DFT results

[r2SCAN+rVV10] methylated amorphous SiO2 (a model of SiOCH), with 2.8 Si-CH3 and 1.4 OH per nm², reaction OH* + MeSO3H → O3SMe* + H2O (MeSO3H = methanesulfonic acid), 1.45 nm² cell (remark: one patch of a glass that a learned potential made; the slab may have a lower form): d_Si-O (new bond, product state) = 1.66 Å